Calculated properties

| compound | symmetry | case | method | remark | result |
|---|---|---|---|---|---|
| Cu at the Rh(111)/Ti(0001) coincidence interface | - | Γ = 1/1.00 atoms/nm², 16:13 interface supercell, twisted by 13.9°, Ti lattice strained 1.6% and 1.6% | PBEsol | not checked against measurements; an idealized interface, with no sites tried inside the Ti; a lower structure may exist | min E_seg vs. substitutional solute in bulk Rh (E_seg < 0: segregation favored) -0.22 eV |
| bixbyite In2O3 | - | Hf atom occupying an In lattice site paired with an O self-interstitial (Hf_In–O_i), charge 0, spin 1/2, on the In site with 6 O at a mean 2.19 Å, about C1 symmetry, nucleus: O with 1 Hf at 2.01 Å, 1 O at 2.09 Å and 1 In at 2.10 Å, part of the defect and with the most spin | DD-PBE0 on HSE06 geometries | this charge is never the stable one | ¹⁷O hyperfine coupling (Axx + Ayy + Azz)/3 -45.9 MHz; ¹⁷O dipolar hyperfine coupling T (A∥ = a_iso + 2T) -92.0 MHz; electric quadrupole interaction constant eQV_zz/h of O-17 -9.51 MHz; Voronoi atomic spin population ρ 0.571 electrons |
| adsorbate-free Mo(110) | - | surface Mo atom (bonded to 10 Mo, and to F of the adsorbate; 0.1 Å above the adsorbate-free surface's top heavy atom) beside reacted SiMe3F (split into C2H6FSi (on Mo) and CH3 (on Mo)), adsorbate coverage of 0.89 per nm² | RPBE ΔSCF on r²SCAN+rVV10 geometries | its lab check passed, but had no case like this; other products may be lower | Mo 3d5/2 BE (vs. EF, one-point calibration to experiment) 227.84 eV; ΔEB(Mo 3d5/2) relative to the substrate line -0.06 eV |
| hexagonal AlTi2N | P6_3/mmc, no. 194 | diffusion of interstitial F | RPBE on rescaled r²SCAN geometries | not checked against measurements | 3D migration energy barrier Em without zero-point correction 4.91 eV; Em for 3D diffusion (incl. r2SCAN ZPE) 4.93 eV |